Calculated properties

With HSE06-D3(BJ)//r2SCAN+rVV10, we obtain for the reaction N-H* + Si2H6 → N-SiH2(SiH3)* + H2 on amorphous Si₂N₂O slab bearing NH₂ (1.7 nm⁻²), OH (3.4 nm⁻²) and NH (3.4 nm⁻²) (simulation cell cross-section 1.18 nm²) (remark: not checked against measurements; its edge-sharing tetrahedra may be unusually reactive; one patch of a glass that a learned potential made; the slab has a lower form) an E(adsorbed products) − E(separated reactants) of -0.47 eV and a reaction energy to the fully separated products, referenced to the separated reactants of -0.47 eV.

Calculations on the reaction HCOOH* → HCOO* + H* on Ru(10-15) with RPBE//rev-vdW-DF2 (remark: not checked against measurements) yield a ΔrE for separately adsorbed species of -1.34 eV.

Calculations on Rh–ring bond cleavage in Rh(cyclo[CCHCHCHCH])(CO)₂* on Rh(211) to give adsorbed Rh(CO)₂ and adsorbed cyclo[CCHCHCHCH] with r2SCAN+rVV10//rev-vdW-DF2 (remark: this method puts whole depositions too far uphill; the slab's lower magnetic state isn't used) yield a ΔrE for separately adsorbed species of -0.35 eV.

Calculations on the reaction WOCl4 → WOCl* + Cl* + Cl* + Cl* (in which further bonds part too) on W (110), bare (simulation cell cross-section 1.13 nm²) with r2SCAN+rVV10 (remark: not checked against measurements; other bonds change too) yield an adsorbed-product state energy with respect to the isolated reactants (with annealing of the surface) of -7.42 eV.

With HSE06-D3(BJ)//r2SCAN+rVV10, we obtain for the reaction N-H* + BuCHCH2 → N-(BuCHCH2·H)* (BuCHCH2 = 1-hexene) on amorphous Si₃N₄ surface with 4.3 NH₂ nm⁻² and 4.3 NH nm⁻² (simulation cell cross-section 1.16 nm²) (remark: not checked against measurements; its edge-sharing tetrahedra may be unusually reactive; one patch of a glass that a learned potential made; the slab has a lower form) an E(adsorbed products) − E(separated reactants) of -1.18 eV.

Calculations on the reaction OH* + aniline → NHPh* + H2O on amorphous InGaZnO₄ film surface with an areal OH density of 6.9/nm² (simulation cell cross-section 1.16 nm²) with HSE06-D3(BJ)//r2SCAN+rVV10 (remark: not checked against measurements; one patch of a glass that a learned potential made; other bonds change too; the slab has a lower form) yield a reaction energy to the fully separated products, referenced to the separated reactants of 0.12 eV and a byproduct desorption energy, E_des of 0.93 eV.

With r2SCAN+rVV10//rev-vdW-DF2, we obtain for the elementary reaction chain-C6* → CCCCC* + C* over Ir(111) (chain-C6: a chain of bare carbon atoms) (remark: not checked against measurements) a ΔrE for separately adsorbed species of -0.15 eV.

With RPBE//r2SCAN+rVV10, we obtain for the ligand transfer F* + HCl → Cl* + HF, which hands Cl to a top Mg atom (originally bonded to 5 F) on MgF₂(110) surface (1.58 nm^2 surface supercell) (remark: not checked against measurements; the ligand ends on another atom) an energy of the separated products relative to the separated reactants of 0.53 eV.

With optB88-vdW//rev-vdW-DF2, we obtain for N₂O* → NO* + N* on Co(0001) (remark: not checked against measurements) a ΔrE for separately adsorbed species of -1.74 eV.

With RPBE//rev-vdW-DF2, we obtain for Al-terminated Al₃Ti(110): AlH₂(N(CH₃)₂)* -> AlH(N(CH₃)₂)* + H* (remark: this method puts whole depositions too far uphill) a ΔrE for separately adsorbed species of 0.11 eV.

Calculations on CNH(a) → CN(a) + H(a) on the Si-terminated (101̄2) face of TaSi₂ with optB88-vdW//rev-vdW-DF2 (remark: not checked against measurements; the surface itself rearranges) yield a ΔrE for separately adsorbed species of 0.22 eV.

With rev-vdW-DF2//r2SCAN+rVV10, we obtain for the etch step *OH + *OH → *O + H2O(g) (H2O forming from OH and a neighbouring OH; once the site has reacted with 2 HBr) on bare monoclinic ZrO2(-111) (1.33 nm² cell) (remark: not checked against measurements; other bonds change too; the initial surface may have a lower form) a ΔE_rxn (separated products, best site found) of 1.20 eV.